Computed values

formula, system, method, remark, ε(0/-2) − E_VBM at ΔV/V = -1.5% (hydrostatic) [eV], ε(0/-2) − E_VBM at ΔV/V = +1.5% (hydrostatic) [eV], thermodynamic transition level ε(0/-2) relative to the valence band maximum under -2% biaxial strain in the (001) plane [eV], thermodynamic transition level ε(0/-2) relative to the valence band maximum under +2% biaxial strain in the (001) plane [eV], (0/-2) charge transition level above the VBM at -1% strain under uniaxial stress along [100] [eV], (0/-2) charge transition level above the VBM at +1% strain under uniaxial stress along [100] [eV]
ferroelectric orthorhombic HfO2, "complex of a C-for-O substitution and an O vacancy defect, most favourable atomic arrangement for each defect charge", HSE06, its two charges lie on unlike sites or axes; not checked against measurements, 4.525, 4.493, 4.625, 4.393, 4.550, 4.468